Computed values

HSE06 gives a Co atom occupying a Zr lattice site in monoclinic ZrO2 [P2_1/c, no. 14] (charge -2, spin 3/2, about C1 symmetry, nucleus: Co with 6 O at 2.06 to 2.32 Å, part of the defect and with the most spin) (remark: transition-metal guests' couplings missed their lab check; the orbital term is left out, and may be large) a ⁵⁹Co principal A value of smallest magnitude of -144 MHz, an intermediate-magnitude principal value of the ⁵⁹Co hyperfine tensor of -175 MHz, a cobalt-59 hyperfine interaction tensor eigenvalue of greatest magnitude of -205 MHz and a core spin-polarization correction to the ⁵⁹Co isotropic hyperfine parameter a_iso of -239 MHz.